Calculated properties

We ran r²SCAN+rVV10 on Ag₃STe₂ (space group Cmcm) and found that its colour CIELAB (L*) is 59, its colour CIELAB (a*) is -5, its colour CIELAB (b*) is 5 and its colour CIELAB (C*) is 8. We ran r2SCAN meta-GGA on Mo₃V₂W₂ (space group C2/m) and found that its colour CIELAB (L*) is 81, its colour CIELAB (a*) is 1, its colour CIELAB (b*) is 1 and its colour CIELAB (C*) is 2. We ran r2SCAN meta-GGA on CNSbSc₃ (space group P3̄m1) and found that its colour CIELAB (L*) is 75, its colour CIELAB (a*) is 2, its colour CIELAB (b*) is 11 and its colour CIELAB (C*) is 11. We ran r2SCAN meta-GGA on Ba2SmReO6 (space group Fm-3m) and found that its colour CIELAB (L*) is 37, its colour CIELAB (a*) is -4, its colour CIELAB (b*) is -12 and its colour CIELAB (C*) is 13.